Q: What does r2SCAN give for CuPSe3 in P42/mnm?
A: The shear modulus G is 12.1 GPa, the tensile modulus is 31.2 GPa, the Poisson coefficient is 0.29, the crystal density is 4.47 g/cc, the bulk modulus of elasticity is 22.4 GPa and the universal anisotropy index A^U is 0.87.

As measured, MgAlBO4 (Pnma) has a density of 3.48 g/cm³ (sinhalite, specific gravity).
Task: estimate the r2SCAN result for MgAlBO4 in Pnma.
Answer: shear modulus G 122 GPa, tensile modulus 299 GPa, Poisson coefficient 0.22, crystal density 3.46 g/cc, bulk modulus of elasticity 176 GPa and universal anisotropy index A^U 0.25